Simulation summary

Formula; Case; Method; Remark; Reaction energy per added molecule (on going from 2.99 to 3.74 per nm², negative if favourable) [eV]; Reaction energy per added molecule (on going from 3.74 to 4.99 per nm², negative if favourable) [eV]
bare hexagonal La2O3(0001); ordered monolayer of the carboxylic acid C7H6O2 (R-COOH → RCOO* + H*, R = phenyl, H* on a surface anion); BEEF-vdW on rev-vdW-DF2 geometries; "not checked against measurements; a small difference, which magnifies errors; at one density or more, includes a rearrangement of the surface"; -1.6; -1.1